Computed values

[HSE] hole-induced peroxide defect (self-trapped holes, net charge +2) in underdense amorphous InGaZnO4 (4.75 g/cm³), on atoms within a few Å of an O site at the top of the valence band, originally bonded to Zn at 1.85 Å, Zn at 1.91 Å, In at 2.08 Å (remark: a learned potential made the glass; not checked against measurements, and a related check on crystals missed; one site in one model; includes a lasting rearrangement of the glass): transition level ε(2+/0) measured down from the CBM = 2.06 eV, transition level ε(2+/0) measured from the VBM = 0.65 eV
[HSE06 (relaxed in HSE06)] O-vacancy defect in an a-In-Zn-O film composition of In:Zn = 1:2 (atomic), 156-atom sample no. 7 (remark: a learned potential made the glass; not checked against measurements; the RPA puts such levels lower in energy; corrected for the glass's own relaxation): energy separation EC − ET for the +2/0 transition between the lowest-energy sites of the two charge states = -0.56 eV
[r²SCAN] an O vacancy in amorphous In-Ga-Zn oxide (In:Ga:Zn = 1:3:2), 168-atom sample no. 5 (remark: a learned potential made the glass; not checked against measurements; the RPA puts such levels lower in energy): energy separation EC − ET for the +2/0 transition between the lowest-energy sites of the two charge states = -0.06 eV
[r²SCAN] F on O's site in amorphous In-Ga oxide (In:Ga = 3:1), at an O site originally bonded to Ga at 1.91 Å, In at 2.20 Å, In at 2.21 Å, In at 2.33 Å (remark: a learned potential made the glass; not checked against measurements; one site in one model; in a larger cell the conduction band may take its electrons): transition level ε(+/-) measured down from the CBM = -1.02 eV